Simulation summary

With harmonic transition-state theory on optB88-vdW//rev-vdW-DF2, we obtain for dissociation of adsorbed C<sub>2</sub>H<sub>2</sub> into 2 adsorbed CH on Ru(0001) at an O precoverage of 3.9 nm⁻² (slab area 1.02 × 10⁻¹⁴ cm² per cell) (remark: the same calculation in rev-vdW-DF2 missed its lab check on clean surfaces' barriers) a log10 of the forward rate constant in s⁻¹ at 200 °C of 3.8, a log10 of the forward rate constant in s⁻¹ at 300 °C of 5.4, a log10 of the forward rate constant in s⁻¹ at 400 °C of 6.5 and a log₁₀(k_−1/s⁻¹), reverse step, per site with θ = 1 for each reacting adsorbate, T = 300 °C of 5.4.
With harmonic transition-state theory on RPBE//rev-vdW-DF2, we obtain for the reaction Mo(N(CH3)2)(NH)* → Mo(N(CH3)2)* + NH* on Mo/N-terminated β-Mo2N(001) a log10 of the forward rate constant in s⁻¹ at 200 °C of -3.9, a log10 of the forward rate constant in s⁻¹ at 300 °C of -1.0, a log10 of the forward rate constant in s⁻¹ at 400 °C of 1.1 and a log₁₀(k_−1/s⁻¹), reverse step, per site with θ = 1 for each reacting adsorbate, T = 300 °C of 6.2.
With harmonic transition-state theory on optB88-vdW//rev-vdW-DF2, we obtain for the loss of one H atom from adsorbed CH<sub>3</sub>CHOH to the Rh(111) surface, leaving CH<sub>3</sub>CHO* and H* (remark: the same calculation in rev-vdW-DF2 missed its lab check on barriers) a log10 of the forward rate constant in s⁻¹ at 200 °C of 7.2, a log10 of the forward rate constant in s⁻¹ at 300 °C of 8.2, a log10 of the forward rate constant in s⁻¹ at 400 °C of 9.0 and a log₁₀(k_−1/s⁻¹), reverse step, per site with θ = 1 for each reacting adsorbate, T = 300 °C of 5.4.
With harmonic transition-state theory on r2SCAN+rVV10//rev-vdW-DF2, we obtain for the reaction MoO2(C2H5)F* + H* → MoO2F* + C2H6* on Mo(110) (remark: the same calculation in rev-vdW-DF2 missed its lab check on barriers; the saddle is only one stage's, and another may be higher; DFT didn't follow the whole path) a log10 of the forward rate coefficient in s⁻¹ per surface site at 200 °C, for unit coverages of the reactants of 4.7, a log10 of the forward rate coefficient in s⁻¹ per surface site at 300 °C, for unit coverages of the reactants of 6.3, a log10 of the forward rate coefficient in s⁻¹ per surface site at 400 °C, for unit coverages of the reactants of 7.4 and a log₁₀(k_−1/s⁻¹), reverse step, per site with θ = 1 for each reacting adsorbate, T = 300 °C of 8.0.
With harmonic transition-state theory on optB88-vdW//rev-vdW-DF2, we obtain for the reaction SiH3Cl* → SiH3* + Cl* on Si-terminated C49-TiSi2(021) (axes a < c < b) (remark: the same calculation in rev-vdW-DF2 missed its lab check on barriers; further bonds break past the saddle) a log10 of the forward rate constant in s⁻¹ at 200 °C of 11.1, a log10 of the forward rate constant in s⁻¹ at 300 °C of 11.2, a log10 of the forward rate constant in s⁻¹ at 400 °C of 11.4, a log₁₀(k_−1/s⁻¹), reverse step, per site with θ = 1 for each reacting adsorbate, T = 300 °C of 1.1 and a log10 γ at 300 °C, γ = reaction probability per gas-surface collision of -1.6.
Calculations on cleavage of bromine from surface-bound SiBr<sub>2</sub>I, with SiBrI and Br both staying adsorbed, on tetragonal MoSi<sub>2</sub>(112) terminated by silicon with harmonic transition-state theory on rev-vdW-DF2 (remark: this method missed its lab check on barriers; the saddle has no imaginary mode on a rigid slab) yield a log10 of the forward rate constant in s⁻¹ at 200 °C of 12.1, a log10 of the forward rate constant in s⁻¹ at 300 °C of 12.2, a log10 of the forward rate constant in s⁻¹ at 400 °C of 12.2 and a log₁₀(k_−1/s⁻¹), reverse step, per site with θ = 1 for each reacting adsorbate, T = 300 °C of 8.0.
With harmonic transition-state theory on RPBE//rev-vdW-DF2, we obtain for the reaction CH3C(O)O* → CH2C(O)O* + H* on Ir(211) a log10 of the forward rate constant in s⁻¹ at 200 °C of -5.9, a log10 of the forward rate constant in s⁻¹ at 300 °C of -2.9, a log10 of the forward rate constant in s⁻¹ at 400 °C of -0.7 and a log₁₀(k_−1/s⁻¹), reverse step, per site with θ = 1 for each reacting adsorbate, T = 300 °C of 5.1.
Calculations on the reaction CH<sub>3</sub>OH* + Cl* → CH<sub>3</sub>O* + HCl* on the Co(0001) surface with harmonic transition-state theory on RPBE//rev-vdW-DF2 yield a log10 of the forward rate coefficient in s⁻¹ per surface site at 200 °C, for unit coverages of the reactants of 0.7, a log10 of the forward rate coefficient in s⁻¹ per surface site at 300 °C, for unit coverages of the reactants of 2.9, a log10 of the forward rate coefficient in s⁻¹ per surface site at 400 °C, for unit coverages of the reactants of 4.5 and a log₁₀(k_−1/s⁻¹), reverse step, per site with θ = 1 for each reacting adsorbate, T = 300 °C of 10.2.
With harmonic transition-state theory on optB88-vdW//rev-vdW-DF2, we obtain for the loss of one Cl atom from adsorbed Al(CH<sub>3</sub>)<sub>2</sub>Cl to the W(110) surface, leaving Al(CH<sub>3</sub>)<sub>2</sub>* and Cl* (remark: the same calculation in rev-vdW-DF2 missed its lab check on barriers; it probably has a faster way to split) a log10 of the forward rate constant in s⁻¹ at 200 °C of 12.3, a log10 of the forward rate constant in s⁻¹ at 300 °C of 12.3, a log10 of the forward rate constant in s⁻¹ at 400 °C of 12.4, a log₁₀(k_−1/s⁻¹), reverse step, per site with θ = 1 for each reacting adsorbate, T = 300 °C of 9.9 and a log10 γ at 300 °C, γ = reaction probability per gas-surface collision of 0.0.
Calculations on the reaction Al(Me-amd)* → Al* + Me-amd* on Al/Sc-terminated Al3Sc(111) (Me-amd: N,N'-dimethylacetamidinate) with harmonic transition-state theory on optB88-vdW//rev-vdW-DF2 (remark: the same calculation in rev-vdW-DF2 missed its lab check on barriers) yield a log10 of the forward rate constant in s⁻¹ at 200 °C of 8.0, a log10 of the forward rate constant in s⁻¹ at 300 °C of 8.8, a log10 of the forward rate constant in s⁻¹ at 400 °C of 9.4 and a log₁₀(k_−1/s⁻¹), reverse step, per site with θ = 1 for each reacting adsorbate, T = 300 °C of 7.9.
Calculations on the reaction cyclo[CH(SiH3)CHCHCHCH]* → cyclo[CH(SiH2)CHCHCHCH]* + H* on Co/Si-terminated CoSi2(110) with harmonic transition-state theory on RPBE//rev-vdW-DF2 (remark: it probably has a faster way to split; DFT didn't follow the whole path) yield a log10 of the forward rate constant in s⁻¹ at 200 °C of 8.1, a log10 of the forward rate constant in s⁻¹ at 300 °C of 8.8, a log10 of the forward rate constant in s⁻¹ at 400 °C of 9.3, a log₁₀(k_−1/s⁻¹), reverse step, per site with θ = 1 for each reacting adsorbate, T = 300 °C of 4.3 and a log10 γ at 300 °C, γ = reaction probability per gas-surface collision of -8.8.
Calculations on cyclo[CH(O)CH<sub>2</sub>CHCHCHCHCH<sub>2</sub>CH]* + O* → cyclo[C(O)CH<sub>2</sub>CHCHCHCHCH<sub>2</sub>CH]* + OH* on Cu(111) with harmonic transition-state theory on r2SCAN+rVV10//rev-vdW-DF2 (remark: the same calculation in rev-vdW-DF2 missed its lab check on barriers) yield a log10 of the forward rate coefficient in s⁻¹ per surface site at 200 °C, for unit coverages of the reactants of -1.3, a log10 of the forward rate coefficient in s⁻¹ per surface site at 300 °C, for unit coverages of the reactants of 1.4, a log10 of the forward rate coefficient in s⁻¹ per surface site at 400 °C, for unit coverages of the reactants of 3.3 and a log₁₀(k_−1/s⁻¹), reverse step, per site with θ = 1 for each reacting adsorbate, T = 300 °C of -8.3.